Simulation summary

formula & symmetry & case & theory & remark & calculated energy gap [eV] & measured \\
\hline
Sb4Te3 & R-3m, #166 & -2.25% biaxial strain in the (0001) plane, other dimensions held & optPBE-vdW & - & 0.00 & - \\
C12Cl8N4O2 & C2/m & - & HSE06+D3(BJ) & - & 2.00 & - \\
Ag2Cu2CrTe4 & C2/m & - & DFT (r2SCAN) & - & 0.00 & - \\
potassium silver gold arsenide (K3Ag2AuAs2) & C2/m, #12 & -1.2% biaxial strain in the (001) plane & hybrid DFT (HSE06) & - & 1.45 & - \\
HgSiCl6 & R-3, #148 & - & DD-r2SCANH & - & 3.33 & - \\
calcium bismuth oxide (Ca4Bi2O) & I4/mmm, #139 & - & DFT (LDA) & - & 0.80 & - \\
C9H9NO2 & P-1, #2 & +1.2% biaxial strain in the (001) plane & DD-RSH-CAM & - & 5.75 & - \\
Si2BGe & C2/m, #12 & on the lattice of Si2CGe & DFT-PBEsol & doubtful: a label or description may not fit the structure that was computed & 0.00 & - \\
Ni-Ag-Ga compound NiAgGa4 & P4/mmm, #123 & -3% uniaxial strain along [001] & WC & - & 0.00 & - \\
tantalum tungsten molybdenum sulfide (TaWMoS6) & Cm, #8 & - & mBEEF & - & 0.00 & - \\
zirconium tantalum carbide (Zr3Ta4C7) & R3m, #160 & - & DFT-PBEsol & - & 0.00 & - \\
ordered inverse spinel Zn2TiO4 & - & - & DFT-PBEsol & - & 2.31 & Zn2TiO4 (cubic inverse spinel, Fd-3m): optical gap = 3.56 eV (direct Tauc plot, phase assigned within multiphase powder, diffuse reflectance Tauc plot) \\
HgSnBi2 & Fm-3m & on the lattice of CdSnBi2 & hybrid DFT (HSE06) & - & 0.00 & - \\
Cu3SbSe4 & Pc, #7 & - & hybrid DFT (HSE06) & - & 0.00 & Cu3SbSe4 (stannite type, I-42m): band gap = 0.3 eV (298 K) \\
tetragonal BaTiO3 & - & - & GLLB-SC & - & 3.87 & band gap = 3.3 eV (perovskite, approximate) \\
BaCaZnP2 & Cmc21 & - & hybrid DFT (HSE06) & - & 1.25 & - \\
LiO2I & Cmcm & - & DFT (LDA) & - & 0.70 & - \\
C5H5FIN & P21/m, #11 & - & rVV10 & - & 1.90 & - \\
C8H6CrSe4 & P-1 & - & DD-RSH-CAM & - & 3.12 & - \\
C2N2 & Pbca, #61 & -2% biaxial strain in the (001) plane & GW (G0W0@r2SCAN) & - & 8.96 & - \\
K4Li2AlGaP4 & I222 & +1.5% biaxial strain in the (001) plane, other dimensions held & hybrid DFT (HSE06) & - & 2.35 & - \\
Ni-Ag-Al compound NiAg6Al & P4/mmm, #123 & - & MN12-SX & - & 0.00 & - \\
Ta-W-Nb compound Ta2W3Nb2 & R-3m, #166 & - & SCAN & - & 0.00 & - \\
CH3N3O2S & P-1 & - & DFT (LDA) & - & 4.04 & - \\
ZrVS3Se & Pm, #6 & - & BEEF-vdW & - & 0.00 & - \\
Sr2SeI2 & R-3m, #166 & - & rVV10 & - & 2.74 & - \\
AuCu2Ag & I-4m2 & - & hybrid DFT (HSE06) & - & 0.00 & - \\
In3Ga2BP6 & P3m1, #156 & - & DFT (r2SCAN) & - & 0.15 & - \\
C2P2O6S2 & C2/c, #15 & at 6 GPa & r2SCAN+D3(BJ) & - & 1.97 & - \\
ZrTiMoO6 & Cm & on the lattice of HfZrMoO6 & rMS-RPBEl & - & 0.00 & - \\
LiTaO3 & Cmmm & - & hybrid DFT (HSE06) & - & 3.84 & LiTaO3 (R3c): band gap = 4.7 eV \\
C9H9ClN2O2 & P-1, #2 & +1.6% biaxial strain in the (001) plane & DFT (LDA) & - & 2.31 & - \\